DFT results

crystal, space group, functional, DOS within ~0.2 eV of EF [states/eV per atom]
SrAgLaIn, P4mm, optB88-vdW, 0.800